Computed values

| Compound | Symmetry | Case | Theory | Remark | Defect formation energy at mid-gap [eV] |
|---|---|---|---|---|---|
| Cs3Pr2PmS6 | C2/m | Mg_Pr center, at the allowed chemical potentials that minimize its formation energy | r²SCAN+rVV10 with HSE06 band edges | further charges may be stable | 1.04 |